DFT results

crystal, symmetry, system, theory, remark, result
Si-substituted HfO2 with the tetragonal P42/nmc structure and an Si cation fraction of 6.25%, -, "clamped to the polar phase's (001) plane at 0% biaxial strain, in its own lowest orientation, one quasi-random Hf30Si2O64 cell", DFT (PBEsol), "not checked against measurements; the tetragonal cell is distorted, and is tetragonal only on average", mean optical permittivity 4.99
"2×1 reconstruction of Ge(100) saturated with one H per dimer atom, compared against amorphous SiO2 carrying 4.1 OH per nm²", -, "initial uptake of GeH4 with no inhibitor, precursor at 10 Pa", transition-state theory on ωB97M-V//r2SCAN+rVV10 (no better than guessing on published processes), "r2SCAN+rVV10 missed its lab check on sticking probabilities; first steps on ideal surfaces, not a film's selectivity; one patch of a glass that a learned potential made; the reference surface relaxed to a lower form; the slab has a lower form; this approach missed its lab check on selectivity", log10 of the uptake rate on H-terminated Ge over that on SiO2 (400 °C) -3.4; log10 of the uptake rate on H-terminated Ge over that on SiO2 (500 °C) -2.9; log10 of the uptake rate on H-terminated Ge over that on SiO2 (600 °C) -2.4
amorphous InGaZnO_x (In/Ga/Zn molar ratio 2/1/2), -, "Zn atom (neighbours O at 1.91, 1.97 and 1.99 Å; H at 1.79 Å; nearest metal In at 2.94 Å; 1.79 Å from the defect) at an O vacancy holding two H (charge +1; as two H on metals; the missing O was bonded to 3 In and 1 Zn; nearest metals In at 2.0 Å, Zn at 2.1 Å, In at 2.3 Å, In at 2.5 Å and Zn at 3.6 Å)", LAK on r2SCAN geometries, a learned potential made the glass; the structure isn't a minimum in HSE06; the isotropic part lacks core polarization; this form is never the stable one in HSE06, isotropic ⁶⁷Zn hyperfine coupling 0.0 MHz; principal ⁶⁷Zn hyperfine value (smallest in size) -0.9 MHz; principal ⁶⁷Zn hyperfine value (middle in size) -2.4 MHz; principal ⁶⁷Zn hyperfine value (largest in size) 3.2 MHz
Zr, P63/mmc, H trapped at a vacancy, PBEsol on rescaled r2SCAN geometries, not checked against measurements, log10 of the vacancies per host atom needed to trap half of the H (100 °C) -3.1; log10 of the vacancies per host atom needed to trap half of the H (400 °C) -1.9; log10 of the vacancies per host atom needed to trap half of the H (800 °C) -1.3
a 3-layer stack of H-MoTe2 in AbA BcB CaC stacking, -, "sites lettered from the bottom, anions in capitals, doped by two symmetric gates, carriers at 300 K, atoms held fixed", rev-vdW-DF2, not checked against measurements, share of the carriers on layer 1 from the bottom with 0.3×10¹³ holes per cm² 0.08; share of the carriers on layer 2 from the bottom with 0.3×10¹³ holes per cm² 0.44; share of the carriers on layer 3 from the bottom with 0.3×10¹³ holes per cm² 0.48; share of the carriers on layer 1 from the bottom with 0.3×10¹³ electrons per cm² 0.41; share of the carriers on layer 2 from the bottom with 0.3×10¹³ electrons per cm² 0.44; share of the carriers on layer 3 from the bottom with 0.3×10¹³ electrons per cm² 0.15
gas-phase reaction AlMe3(SMe2) → AlMe3 + Me2S, -, -, a collision-limit estimate on ωB97M(2)//PBE0-D3(BJ), not checked against measurements, log10 of an upper bound on the high-pressure rate constant in s⁻¹ (200 °C) 10.2; log10 of an upper bound on the high-pressure rate constant in s⁻¹ (300 °C) 11.4; log10 of an upper bound on the high-pressure rate constant in s⁻¹ (400 °C) 12.3
amorphous Al2O3 surface with OH at an areal density of 7.2 nm⁻², -, "surface O atom (bonded to H and 2 Al, and to In of the adsorbate; donating an H bond to O; 1.3 Å below the adsorbate-free surface's top heavy atom) beside intact adsorbed InCl3, coverage 0.90 per nm²", PBEsol ΔSCF on r2SCAN+rVV10 geometries, "its lab check passed, but had no case like this; one small patch, and a learned potential made the glass; the surface is metastable, as it has a lower form; a bond of the surface opens", "core-level O 1s binding energy (from the vacuum level of the adsorbate-free surface, calibrated to one measured line) 537.29 eV; core-level O 1s binding-energy shift (relative to the substrate's own line) 1.25 eV"
bixbyite indium sesquioxide, -, "W-for-In substitution complexed with a N-for-O substitution, charge +2, on the In site with 6 O at 2.13 to 2.23 Å, atom: N with 1 W at 1.80 Å and 3 In at 2.32 to 2.39 Å, part of the defect", r2SCAN ΔSCF, such values missed their lab check, core-level N 1s binding-energy shift (relative to N on O's site at charge -1) 2.38 eV; initial-state part of the N 1s shift (relative to N on O's site at charge -1) 2.23 eV; final-state (screening) part of the N 1s shift (relative to N on O's site at charge -1) 0.15 eV
initially clean GaAs(110) after adsorption of 4.4 Cl atoms per nm², -, "removal of one surface atom as AsCl3(g), 1.35 nm² cell", rev-vdW-DF2//r2SCAN+rVV10, "not checked against measurements; a rebuilt layer, which a real surface needn't reach; an upper bound", "removal energy (at the easiest site found, with any ligands taken from the surface) 4.82 eV"
the gas-phase ion-pair formation e⁻ + Te(iPr)Cl → TeCl⁻ + iPr⁺ + e⁻, -, -, r2SCAN-D4//ωB97X-D3(BJ), not checked against measurements, thermochemical threshold energy at 0 K 7.06 eV
Ni in place of one Mo atom in the top plane of the stepped Mo(321) surface, -, -, BEEF-vdW on rescaled rev-vdW-DF2 geometries, the same calculation in rev-vdW-DF2 missed its lab check on pure metals, "substitution energy (Ni taken from ferromagnetic solid Ni, Mo returned to solid Mo) -0.46 eV; segregation energy (from the like site 4.0 Å deep, negative if this site is favored) -1.28 eV"
AlB2-type VB2, P6/mmm, -, r2SCAN meta-GGA, not checked against measurements, Fermi surface area summed over both spins 42.1 Å⁻²; mean Fermi velocity 5.64 ×10⁵ m/s; density of states at the Fermi level 0.404 states/(eV atom)
gaseous CH2=CMeCOOMe, -, name: methyl methacrylate, PBE0-D3(BJ)//ωB97X-D3(BJ), not checked against measurements; the ion is at best metastable, anion vertical detachment energy 0.31 eV
asymmetric Σ9 [1-10] (111)//(-1-15) tilt boundary in face-centered cubic silver, -, -, r2SCAN meta-GGA, -, shortest Ag-Ag distance 2.77 Å
polar Pca2₁ ZrO2 containing Cr on 12.5% of cation sites together with compensating O-site vacancies on 3.12% of O sites, -, "stress-free, one quasi-random Zr28Cr4O62 cell", DFT-LDA, -, mean static permittivity (at fixed strain) 24.8; static permittivity along the long axis a (at fixed strain) 21.5; static permittivity along b (at fixed strain) 25.3; static permittivity along the polar axis c (at fixed strain) 27.7
4H-carborundum, "P6_3mc, no. 186", "Au-for-Si substitution, on the hexagonal site of Si, net spin 3 μB at charge 0 and 2 μB at charge -1", HSE06 hybrid DFT, -, mass-weighted displacement ΔQ between the charge states (0/-1) 1.07 amu^½ Å; largest displacement of an atom between the charge states (0/-1) 0.06 Å
V_O in amorphous In-Ga-Zn-O (In:Ga:Zn = 10:1:1 at. ratio), -, "177-atom sample no. 3, Fermi level at the conduction band minimum, against ½O2", DD-PBE0, a learned potential made the glass; not checked against measurements, formation energy at the most stable site (charge 0) 2.29 eV
"trimethylsilylated α-cristobalite SiO2(101) (2.4 OSiMe3/nm², 2.4 OH/nm²)", -, "surface O atom (bonded to H and Si, and to B of the adsorbate; 3.3 Å below the adsorbate-free surface's top heavy atom) beside intact adsorbed BCl3, coverage 0.61 per nm²", r2SCAN+rVV10, "one of several forms of this termination; at best metastable, as a reacted form is lower", bond length O-H 0.97 Å; bond length O-Si 1.72 Å; bond length O-B (to the adsorbate) 1.61 Å
"hydroxylated monoclinic HfO2(-111), with 2.3 terminal OH and 2.3 bridging OH per nm²", -, "reaction O-H* + O-Hf(OH)3* → (O)2Hf(OH)2* + H2O (condensation; following O-H* + HfCl4 → O-HfCl3* + HCl and then O-HfCl3* + H2O → O-HfCl2(OH)* + HCl and then O-HfCl2(OH)* + H2O → O-HfCl(OH)2* + HCl and then O-HfCl(OH)2* + H2O → O-Hf(OH)3* + HCl; the grafted Hf is bonded to two O and one OH of the surface), 1.31 nm² cell", r2SCAN+rVV10, -, "H-O distance at the transition state (a bond that the reaction forms) 1.14 Å; O-H distance at the transition state (a bond that the reaction breaks) 1.33 Å; Hf-O distance at the transition state (a bond that the reaction breaks, shorter of two) 2.38 Å; Hf-O distance at the transition state (a bond that the reaction breaks, longer of two) 2.56 Å; lower bound on the transition state's imaginary frequency 494 cm-1"
amorphous In-Ga-Zn oxide (In:Ga:Zn = 4:1:1), -, "O atom (neighbours Ga at 1.92 Å (which has 4 O), Ga at 1.96 Å (5 O), Zn at 1.99 Å (4 O), In at 2.27 Å (6 O)), defect-free, quenched sample 4, 1 eV broadening, energy scale calibrated to ZnO's measured peak", r2SCAN with half a core hole, not checked against measurements; a learned potential made the glass, peak cross-section of the O K-edge absorption (the only peak) 1.56 Mb
amorphous MoO3 with 4.1 OH per nm² (a model of molybdenum's native oxide), -, "reaction O-H* + Ru(EtCp)(NC4H4) → O-Ru(NC4H4)* + EtCpH (Ru(EtCp)(NC4H4) = (ethylcyclopentadienyl)(pyrrolyl)ruthenium), 1.46 nm² cell", HSE06-D3(BJ)//r2SCAN+rVV10, r2SCAN+rVV10 missed its lab check on barriers; one patch of a glass that a learned potential made, activation barrier (from the adsorbed state) 1.42 eV; transition-state energy (relative to the separated reactants) 0.07 eV
pristine (001) facet of monoclinic-phase WO3, -, "ordered monolayer of the carboxylic acid C3H6O2 (R-COOH → RCOO* + H*, R = ethyl, H* on a surface anion), 3.69 molecules per nm², 2 per cell", BEEF-vdW on rev-vdW-DF2 geometries, "this kind of calculation missed its lab check; such changes were mostly too negative; protons moved, so the layer isn't quite the equation's product", "change in work function on coating (the step in the vacuum level, with no band bending) -2.02 eV"
aqueous cleavage of the Si-O bond of Si(SiH3)3-OH (a cluster model of silicon) by HF with H3O⁺, -, "3 further explicit waters, etchant at 1 mol/L, its parts already together, direct path with no adduct", PBE0-D3(BJ)/SMD//B3LYP-D4, this method missed its lab check; the change with temperature is unreliable, "log10 of the Eyring rate per bond in s⁻¹ (80 °C, 1 mol/L of preassociated etchant) 3.4"
β-Si3N4(0001) covered with NH2 (6.0 nm⁻²) and NH (6.0 nm⁻²), -, "band of the symmetric N-C stretch of CH3 bonded to N (mixed with the rock of CH3 bonded to N; one mode per cell) at the reacting site after the step N-H* + SiMe2(NMe2)2 → N-SiMe2(NMe2)* + HNMe2, 1.5 nm² cell", DFT (PBEsol), not checked against measurements; the product may have lower forms, "infrared intensity (per cell, field normal to the surface) 18 km/mol"